Calculations on an O atom (in a molecule with no bond to the surface; bonded to C; accepting 2 H bonds from O) of intact adsorbed benzaldehyde on amorphous SiO<sub>2</sub> with a surface OH density of 4.1 nm⁻² (surface coverage 0.69 nm⁻²) with r2SCAN+rVV10 (remark: one small patch, and a learned potential made the glass; the surface is metastable, as it has a lower form; at best metastable, as a reacted form is lower) yield an O-C bond distance of 1.23 Å, a minimum H···A hydrogen-bond distance with this atom as acceptor A and O as donor of 1.70 Å and a vertical offset Δz from the highest non-H atom of the pre-adsorption surface of -0.1 Å.
With r2SCAN+rVV10, we obtain for an O atom (in C5MoO5; bonded to C; 5.4 Å above the adsorbate-free surface's top heavy atom) of the adsorbed product of the step Mo(CO)6 → Mo(CO)5* + CO on β-Si<sub>3</sub>N<sub>4</sub>(0001) (6.0 NH<sub>2</sub>/nm², 6.0 NH/nm²) (surface coverage 0.67 nm⁻²) (remark: the product may have lower forms) an O-C bond distance of 1.15 Å.
With r2SCAN+rVV10, we obtain for an O atom (bonded to C and Hf, and to Ru of the surface; one of 2 alike) of intact adsorbed Hf(OMe)4 on Ru(0001)-p(2×2)-O (θ = 1/4, hcp sites) (surface coverage 0.99 nm⁻²) an O-C bond distance of 1.43 Å, an O-Hf bond distance of 2.15 Å, a d(O–Ru_surf) of 2.16 Å and a vertical offset Δz from the highest non-H atom of the pre-adsorption surface of 0.9 Å.
With r2SCAN+rVV10, we obtain for an O atom (in C8H10O2Ru; bonded to C, and to 2 Mo of the surface) of reacted tricarbonyl(2,3-dimethylbutadiene)ruthenium (split into C8H10O2Ru (on Mo and O) and CO (on Mo)) on Mo(110) with one threefold-site O atom per two top-layer Mo atoms (2×1 periodicity) (surface coverage 0.89 nm⁻²) (remark: other products may be lower) an O-C bond distance of 1.26 Å, a shortest adsorbate–surface O–Mo distance of 2.27 Å, a distance from O to the farthest surface Mo atom bonded to it of 2.34 Å and a vertical offset Δz from the highest non-H atom of the pre-adsorption surface of 0.8 Å.
With r2SCAN+rVV10, we obtain for an O atom (bonded to C, and to Si of the surface) of intact adsorbed HCOOH on bare NiSi(010), in the setting Pnma, whose b is the shortest axis (coverage 0.89 per nm²) (remark: the thin slab distorts; the surface is metastable, as it has a lower form) an O-C bond distance of 1.39 Å, a d(O–Si_surf) of 1.69 Å and a vertical offset Δz from the highest non-H atom of the pre-adsorption surface of 1.5 Å.
Calculations on an O atom (bonded to C and Hf; accepting an H bond from O; one of 2 alike) of intact adsorbed Hf(OMe)4 on amorphous Al<sub>2</sub>O<sub>3</sub> with a surface OH density of 7.2 nm⁻² (surface coverage 0.90 nm⁻²) with r2SCAN+rVV10 (remark: one small patch, and a learned potential made the glass; the surface is metastable, as it has a lower form; partly dissociated, with a bond stretched by over 18%; a bond of the surface opens) yield an O-C bond distance of 1.41 Å, an O-Hf bond distance of 2.02 Å, a d(H···A) of the H-bond accepted from O of 2.26 Å and a vertical offset Δz from the highest non-H atom of the pre-adsorption surface of 0.7 Å.